First-principles data

formula, space group, method, ħω_ph at 50% of cumulative ρ(77 K) [meV]
Ge₅Te₆, #166, PBEsol with spin–orbit coupling, 8.4
molybdenum arsenide Mo₅As₄, #87, DFT-r2SCAN, 17
SrAu2Si2, I4/mmm, DFT-r2SCAN, 6.9
L12 Pt₃Zn, -, PBEsol with spin–orbit coupling, 11
Sr-Bi compound Sr₄Bi₃, #220, DFT-r2SCAN, 6.4
erbium nickel phosphide ErNiP, #194, DFT-r2SCAN, 13
La8As3SeS4, R-3m, DFT-r2SCAN, 13
Ti₃C₂O, #12, DFT-r2SCAN, 28
magnesium nickel silicide MgNi₃Si₆, #166, DFT-r2SCAN, 18
Nb₃SiC, #63, DFT-r2SCAN, 20
Sr-Ga-Sn compound SrGaSn, #194, PBEsol with spin–orbit coupling, 9.2
scandium germanide Sc₃Ge₇, #65, DFT-r2SCAN, 14
Ho-Rh compound HoRh, #221, DFT-r2SCAN, 8.5
Ti₂GeC MAX phase, -, DFT-r2SCAN, 12
dysprosium nickel antimonide Dy₅Ni₂Sb, #140, DFT-r2SCAN, 5.5
low-temperature covellite (CuS), -, DFT-r2SCAN, 5.8